Calculated properties

GGA-PBEsol gives tetragonal Ag4OBrI in I4mm (in the Na4OBrI lattice) a D(E) averaged from about 0.2 eV below to about 0.2 eV above EF of 0.270 states/eV per atom.